Formula, Case, Functional, Remark, ⁷¹Ga C_Q [MHz]
amorphous phase of InGaZnO4 (3 K/ps quench), "Ga atom (bonded to 4 O; 2.69 Å from the defect) at an O vacancy (charge +2; the missing O was bonded to 2 In, 1 Ga and 1 Zn; nearest metals In at 2.3 Å, Zn at 2.4 Å, In at 2.4 Å, Ga at 2.7 Å and Zn at 3.2 Å)", LAK on r²SCAN geometries, such values missed their lab check; a learned potential made the glass, 33.7